RuTi (space group Pm-3m), Sb on Ti's site | optB86b-vdW on r2SCAN geometries (remark: not checked against measurements) | solution energy of Sb relative to bulk Sb and bulk Ti 1.22 eV
diamond cubic silicon (space group Fd-3m), Ni–Se defect pair (Ni_i–Se_Si), M_tot = 1 μ_B at q = +1, M_tot = 0 μ_B at q = 0 | DFT (r2SCAN) | generalized coordinate change ΔQ, charge states +1/0 1.09 amu^½ Å | largest shift in atomic position between the relaxed +1 and 0 charge states 0.10 Å
α-quartz SiO2(0001) with 9.7 geminal silanols per nm², after 6.3 exchanges per nm² of OH for Cl, one impact of a neutral 50 eV Ar atom, incident along the normal, on a line that passes 1.52 Å from Cl 0.7 Å above the top and 1.33 Å from O 2.2 Å below the top, slab at 0 K | r2SCAN+rVV10 on r2SCAN geometries (remark: not checked against measurements; one trajectory, not a mean) | net energy change after the Ar impact: relaxed slab with the Ar plus whatever left it at rest, minus pristine slab plus free Ar 3.53 eV
SiOCN glass (H atomic fraction 11%, model stoichiometry Si40O40N18C10H14), reaction Si-N + H2S → Si-SH + H-N of one molecule with one Si-N bond, attack at Si bearing 2 O and 2 N, one 1.74 Å bond chosen as representative, leaving N attached to 3 Si with its other bonds 107° and 124° from it | rev-vdW-DF2 on r2SCAN+rVV10 geometries (remark: barely checked against measurements; the glass is a bond-switching model; probably about 0.2 eV too low, to judge by coupled cluster on molecules) | ETS (vs. free gas + empty glass) 2.11 eV | barrier height from the molecule's lowest-energy configuration adjacent to the bond 2.72 eV
amorphous In-Ga-Zn oxide (In:Ga:Zn = 2:3:1), Ga atom (neighbours O at 1.82, 1.86, 1.88 and 1.91 Å; nearest metal Zn at 2.98 Å; 2.56 Å from the defect) at interstitial H (charge +1; as a hydroxyl; nearest metals Ga at 2.4 Å, Ga at 2.5 Å, Ga at 2.6 Å, In at 2.8 Å and Zn at 2.8 Å) | DFT (r2SCAN) (remark: not checked against measurements; a learned potential made the glass; without the cell's charged background, about 0.2 eV higher per unit of positive charge; with the core hole its sign may differ) | ΔEB(Ga 1s, initial state) with respect to the pristine-film Ga average 0.25 eV | initial-state Ga 1s core-level binding energy shift relative to the same atom in the defect-free structure 0.35 eV
bare GaN(10-10), surface Ga atom (bonded to 3 N, and to F of the adsorbate; 0.2 Å below the adsorbate-free surface's top heavy atom) beside reacted hexafluoroacetylacetone (enol) (split into C5HF6O2 (on Ga and N) and H (on N)), coverage 1.01 per nm² | r2SCAN on r2SCAN+rVV10 geometries (remark: other products may be lower) | ground-state Bader charge of Ga 1.66 e | Bader charge on Ga in the core-hole state, including the charge of the hole 1.97 e
Zr-O bond-breaking reaction in wet etching of Zr silicate by aqueous HCl (cluster model ZrF3-OSi(OH)3), 3 extra explicit H2O, [preassociated etchant] = 1 M, via initial coordination of the entering group to the metal | ωB97M-V/SMD//B3LYP-D4 (remark: this method missed its lab check; includes the metal's uptake of water; the metal may hold too few waters; forms with a further bridge, which can be much lower, were left out) | electronic energy of the post-reaction complex with respect to the separated reactants -129.2 kJ mol⁻¹
In-Zn-O in the amorphous phase (In:Zn at. ratio 1:5), O atom (neighbours Zn at 1.94 Å (which has 4 O), Zn at 2.02 Å (4 O), Zn at 2.10 Å (4 O), In at 2.11 Å (5 O)), non-defective cell, melt-quench realization 3, spectrum broadened by 1 eV, photon energies calibrated using the experimental ZnO peak | LAK with a full core hole on r2SCAN geometries (remark: such values missed their lab check; a learned potential made the glass) | O K-edge XANES onset energy at σ = 0.25 Mb 531.42 eV | centre of gravity of the oxygen K-edge X-ray absorption spectrum over 528–548 eV 538.27 eV | O K-edge XANES peak energy (peak 1 of 4) 532.7 eV | position of the 2nd of 4 oxygen K-edge absorption peaks 534.9 eV | E_peak (O K-edge absorption, peak 3 of 4) 537.2 eV | energy position of peak 4 of 4 in the O K-edge X-ray absorption near-edge structure 538.8 eV